Crystal, Symmetry, Case, Theory, Remark, Result
theta-Al2Cu, I4/mcm, "Nb substituting for Cu, 25% Nb", DFT-HSE06, -, electronic density of states near the Fermi level (within about 0.4 eV) 0.328 states/eV per atom
RhY2Si3, P63/mmc, "Lu incorporated on the Y sublattice (next to 12 Si), sublattice concentration 1/8", r2SCAN+SOC, -, electronic density of states near the Fermi level (within about 0.4 eV) 0.289 states/eV per atom
Ni4La2MgSb3, P-4m2, "neutral La vacancy, 30-atom simulation cell", DFT-PBEsol, -, electronic density of states near the Fermi level (within about 0.4 eV) 0.605 states/eV per atom
ScTe3, -, "neutral Te vacancy (6-fold site) in a sheet, 32-atom simulation cell", r2SCAN+SOC, -, electronic density of states near the Fermi level (within about 0.4 eV) 0.257 states/eV per atom
In3AuPd12, P4/mmm, -, optB88-vdW, -, electronic density of states near the Fermi level (within about 0.4 eV) 0.805 states/eV per atom
SnZrHf, P4/nmm, -, DFT-HSE06, -, electronic density of states near the Fermi level (within about 0.4 eV) 0.581 states/eV per atom
AlNiRuMg, F-43m, "neutral Al antisite on the Ni site, 32-atom simulation cell", DFT-r2SCAN, -, electronic density of states near the Fermi level (within about 0.4 eV) 0.312 states/eV per atom
InAl2NAs2, Cm, "O substituting for N, 1 in 6", DFT-r2SCAN, -, electronic density of states near the Fermi level (within about 0.4 eV) 0.103 states/eV per atom
Ru3MoV2, P4/mmm, "neutral Ru vacancy (14-fold site), 24-atom simulation cell", DFT-HSE06, -, electronic density of states near the Fermi level (within about 0.4 eV) 0.632 states/eV per atom
TiMnInS3, Cmcm, "neutral Mn antisite on the Ti site, 36-atom simulation cell", DFT-PBEsol, not the ground state, electronic density of states near the Fermi level (within about 0.4 eV) 0.569 states/eV per atom; spin polarization around the Fermi energy -30.85 %; net μ_spin per cell 18.56 Bohr magnetons; maximum atom-resolved spin moment 2.643 Bohr magnetons
Al3Mn, I4/mmm, "Ga incorporated on the Al sublattice (site 1 of 2), sublattice concentration 1/27", DFT-HSE06, -, electronic density of states near the Fermi level (within about 0.4 eV) 0.345 states/eV per atom; spin polarization around the Fermi energy 1.91 %; net μ_spin per cell 25.97 Bohr magnetons; maximum atom-resolved spin moment 3.504 Bohr magnetons
AgNi6S8, R-3, "neutral S vacancy (next to 4 Ni), 30-atom simulation cell", DFT (LDA), -, electronic density of states near the Fermi level (within about 0.4 eV) 0.580 states/eV per atom
CoYGe, P4/nmm, "neutral Ge vacancy, 24-atom simulation cell", DFT-r2SCAN, -, electronic density of states near the Fermi level (within about 0.4 eV) 0.691 states/eV per atom
BaCaGa2Si2, P63/mmc, "neutral Ga-on-Si antisite, 36-atom cell", DFT-HSE06, -, electronic density of states near the Fermi level (within about 0.4 eV) 0.321 states/eV per atom
HfCo2Si2, I4/mmm, "Cu incorporated on the Si sublattice, sublattice concentration 1/10", DFT-r2SCAN, -, electronic density of states near the Fermi level (within about 0.4 eV) 0.492 states/eV per atom
Pt2RhMg3, P-3m1, "neutral Pt vacancy (site 2 of 3), 48-atom simulation cell", DFT-r2SCAN, -, electronic density of states near the Fermi level (within about 0.4 eV) 0.260 states/eV per atom
MgLi3O, R-3m, -, DFT-HSE06, -, electronic density of states near the Fermi level (within about 0.4 eV) 0.367 states/eV per atom
Ca2GaBi4, I4/mmm, "neutral Ca-on-Bi antisite, 28-atom cell", HISS, -, electronic density of states near the Fermi level (within about 0.4 eV) 0.304 states/eV per atom
Nb2TaSc3C6, C2/m, "neutral Nb antisite on the Sc site (site 2 of 2), 36-atom simulation cell", r2SCAN+SOC, -, electronic density of states near the Fermi level (within about 0.4 eV) 0.172 states/eV per atom
Sc3Sb2Te, C2/m, -, DFT-HSE06, -, electronic density of states near the Fermi level (within about 0.4 eV) 0.320 states/eV per atom
CoUBa2O6, Fm-3m, -, DFT-r2SCAN, doubtful, electronic density of states near the Fermi level (within about 0.4 eV) 0.454 states/eV per atom; spin polarization around the Fermi energy -77.85 %
Zr5Te6, P-3m1, "W incorporated on the Zr sublattice (site 2 of 4), sublattice concentration 1/15", WC, -, electronic density of states near the Fermi level (within about 0.4 eV) 0.657 states/eV per atom
Ni5Si2, Cccm, -, DFT-PBEsol, doubtful: it relaxed to a cell whose proportions differ from the given one's by over 8%, electronic density of states near the Fermi level (within about 0.4 eV) 0.609 states/eV per atom
PdCo4Se8, I-4m2, "Fe incorporated on the Co sublattice, sublattice concentration 1/8", DFT-PBEsol, -, electronic density of states near the Fermi level (within about 0.4 eV) 0.579 states/eV per atom; spin polarization around the Fermi energy -4.79 %; net μ_spin per cell 0.908 Bohr magnetons; maximum atom-resolved spin moment 1.184 Bohr magnetons